Simulation summary

formula; space group; system; lab value; functional; remark; result
MgCdSi2P4; I-4; -; -; r2SCAN; without LO-TO splitting; highest phonon wavenumber at q = 0 (without LO–TO splitting) 480 cm⁻¹
FeCo2Zn; Fm-3m; -; -; TM; -; total magnetic moment per atom 1.2 μB/atom
HfZrS4; P2/m; -; -; SevenNet-0+D3(BJ) (machine-learned potential); -; volume 22 Å3/atom
ZrTaSi; Imma; -; -; r2SCAN+SOC; -; density of states within about 0.2 eV of the Fermi energy 0.658 states/eV per atom
Tl3SeCl; C2/m; in the unit cell of Tl3SCl; -; rVV10; -; theoretical minimum direct energy gap 0.975 eV
YLuAl2O6; R-3; -; -; r2SCAN; -; "minimum optical phonon frequency ω_min at the Γ point (imaginary modes negative) 106.3 cm⁻¹; mean electronic dielectric constant ε∞ 3.337; n∞ (orientational average) 1.827; birefringence n∥ − n⊥ relative to the optic axis 0.003"
stannite-type Ag2ZnSnS4; -; -0.5% isotropic strain within the (110) plane; -; PET-OMAD-S (machine-learned potential); -; minimum optical phonon frequency ω_min at the Γ point (imaginary modes negative) 49.78 cm⁻¹
MgZn5S6; Pmm2; -; -; PET-OMAD-S+D3(BJ) (machine-learned potential); without LO-TO splitting; highest phonon wavenumber at q = 0 (without LO–TO splitting) 387 cm⁻¹
BeGaAlSe4; I-4; -; -; TASK; -; mh* (harmonic average over directions) 0.520 m₀
ordered Sr0.5Ca0.5PdGa; P-3m1; -; -; MACE-MPA-0 (machine-learned potential); -; bulk modulus K 47 GPa
ordered PbS0.2Se0.8; I4/mmm; -; -; BEEF-vdW; -; electron band mass 0.16 m₀
Ta4V3; P6/mmm; -; -; PBEsol; -; volume 16 Å3/atom
In2AlNSb2; I-4m2; -; -; PBEsol; -; formation energy per atom 0.2 eV/atom
Ru2IrAg; Pmmm; -; -; r2SCAN-L; -; "density of states within about 0.2 eV of the Fermi energy 1.211 states/eV per atom; mean carrier speed at the Fermi energy 3.298 10⁵ m/s"
InGaSSe2; Cc; -; -; r2SCAN; -; volume 27 Å3/atom
NaAgGa2Te4; I-4; -; -; SOGGA; -; "mh* (harmonic average over directions) 0.218 m₀; highest Gamma-point phonon wavenumber of the calculated cell 208.3 cm⁻¹"
GaInNAs; Pmn21; -3% isotropic strain within the (001) plane; -; r2SCAN; -; "density of states within about 0.2 eV of the Fermi energy 0.021 states/eV per atom; energy relative to the unstrained structure 14.79 meV/atom; mean biaxial stress (tension positive) -4.346 GPa"
Sr2IrCu; R3m; -; -; r2SCAN; -; bulk modulus K 30 GPa
Sc2Co4BCSi2; Amm2; -; -; r2SCAN; -; volume 11 Å3/atom
Rb2Cd2H4ClF; I4/mmm; -; -; LDA (VWN); -; density of states within about 0.2 eV of the Fermi energy 0.080 states/eV per atom
YPt2Pd; P4/mmm; -; -; r2SCAN; -; "ρ0λ within the basal plane 11.01 10⁻¹⁶ Ω m²; (ρλ)_c 13.62 10⁻¹⁶ Ω m²"
K2NaRbAg2Bi2; Pm; -; -; PBEsol; -; formation energy per atom -0.3 eV/atom
BeHgZn2S4; I-42m; -; -; LDA; -; formation energy per atom -0.8 eV/atom
Sr3MgN; Pm-3m; -; -; PET-MAD-S 1.6 (machine-learned potential); -; volume 30 Å3/atom
ordered Mg0.25Hg0.75S0.25Te0.75; Amm2; -; -; PET-OMat-S (machine-learned potential); -; bulk modulus K 36 GPa
Mg2La2Pd; I4/mmm; +3% (001) biaxial strain, out-of-plane dimension fixed; -; r2SCAN+SOC; doubtful; density of states within about 0.2 eV of the Fermi energy 0.699 states/eV per atom
Zn2PBr; I-42d; -0.5% uniaxial deformation along [001]; -; PBEsol; -; "energy relative to the unstrained structure 0.077 meV/atom; σ_uniaxial (tensile > 0) -0.216 GPa"
Pt2Ni2CuRu3; Fmmm; -; -; r2SCAN; -; volume 13 Å3/atom
Al4BAs4Sb; R3m; -; -; HSE06; doubtful: it includes the strain energy of another functional's geometry; formation energy per atom -0.3 eV/atom
ordered Ga0.625Al0.375Sb0.5As0.5; Amm2; +1.5% uniaxial deformation along [100]; -; r2SCAN; -; volume 26 Å3/atom
TiTa3C2P2; P3m1; -; -; r2SCAN; -; formation energy per atom -1.0 eV/atom
AlB2-type CrB2; -; +2.25% isotropic strain within the (11-20) plane; "unstrained CrB2 (P6/mmm): density = 5.22 g/cm³ (pycnometry); unstrained CrB2 (hexagonal, P6/mmm): a = 2.973 Å"; r2SCAN; -; "unit-cell edge length a 3.026 Å; unit-cell edge length c 3.125 Å; mass density 5.011 g/cm^3; average nearest-neighbor distance 1.924 Å; shortest Cr–X distance (X in the first shell) 2.323 Å; longest Cr–X distance (X = first-shell neighbor) 2.356 Å"